Simulation summary

Zr6PdGa [Pm-3] was studied in MACE-MPA-0 (machine-learned potential), where its incompressibility equals 103 GPa.

Within r²SCAN, Nb7C2N5 [Immm] (Immm order with 29% unlike pairs) is found to have a calculated density of 8.091 g/cc, a mean NN distance of 2.189 Å, a lattice parameter a of 3.157 Å, a unit-cell edge length b of 4.423 Å and a unit-cell parameter c of 21.88 Å.

Within revTPSS, Pb2Ag2La [I4/mmm] (remark: doubtful: it includes the strain energy of another functional's geometry) is found to have a formation energy per atom of -0.19 eV per atom.

Within SevenNet-l3i5 (machine-learned potential), FeNi4Zn3 [P4/mmm] (+1% biaxial strain in the (001) plane) is found to have an E_strain of 0.616 meV/atom and a direction-averaged in-plane stress σip (positive for tension) of 0.796 GPa.